Compound & System & Method & Remark & Bader charge of the attacked Zn [e] & Bader charge of the leaving O [e] & Bader charge of the molecule's N [e] & Bader charge of the transferred H [e] \\
\hline
Zn$_2$SiO$_4$ (amorphous) & reaction Zn-O + NH3 → Zn-NH2 + H-O of one molecule with one Zn-O bond, at one 3.35 Å bond picked for a low transition state, with the attacked Zn bonded to 3 O, and the leaving O to 1 Si and 2 Zn at angles of 65°, 113° and 139° to the bond, in the product & r2SCAN+rVV10 & a learned potential made the glass; other bonds change too; the attacked bond doesn't fully break & 1.28 & -1.49 & -1.31 & 0.69 \\